Calculated properties

We ran HSE06 on r2SCAN+rVV10 geometries on a substrate-free ZrO₂ film 6 cation layers thick, cut parallel to the (100) plane of the monoclinic P21/c crystal (each surface carrying 2 added HF per 28 Å²) (remark: not checked against measurements) and found that its surface energy σ (mean of both faces, relative to the crystal and free HF at 0 K) is -0.72 J m-2, its E − E_ref (ref.: bulk monoclinic P21/c with isolated HF at 0 K) is -207.1 meV per cation and its mean HF uptake energy per molecule, relative to the adsorbate-free film (negative if downhill) is -2.025 eV.
We ran r2SCAN+rVV10 on a slab model of the orthorhombic Pbcn HfO₂ (111) surface (free-standing, 5 cation layers) (indices for (a, b, c) = (4.9, 5.7, 5.2) Å, 4 H₂O(ads) per 48 Å² on each side) (remark: this method missed its lab check) and found that its surface energy σ (mean of both faces, relative to the crystal and free H2O at 0 K) is -0.30 J m-2 and its mean H₂O uptake energy per molecule, relative to the adsorbate-free film (negative if downhill) is -1.510 eV.